First-principles data

We ran GGA-PBEsol on Co_6/β-Si3N4(10-10), NH2 density 4.5 nm⁻², NH density 4.5 nm⁻² (lowest form found, unreacted with the surface) (remark: the same calculation in r2SCAN+rVV10 missed its lab check; an atom lies within the surface) and found that its formation energy per atom relative to the bulk metal is 2.08 eV, its average binding energy per atom of the supported cluster, free-atom reference (positive = bound) is 3.74 eV, its binding energy relative to separate adsorbed clusters of 4 and 2 atoms (positive if bound) is 3.85 eV and its binding energy relative to separate adsorbed clusters of 3 and 3 atoms (positive if bound) is 3.21 eV.